crystal & space group & method & remark & net magnetization [μ_B/atom] \\
\hline
tetragonal Mg$_4$Rh$_3$PtAl & I4mm, no. 107 & DFT-r2SCAN & - & 0.00 \\
Li3HoCl6 & P321 & r²SCAN+rVV10 & 4f moments left out & 0.00 \\
ilmenite-type ZnTiO$_3$ & R-3, no. 148 & DFT-r2SCAN & - & 0.00 \\
tetragonal BaRhGa & P4/nmm, no. 129 & DFT-PBE & - & 0.00 \\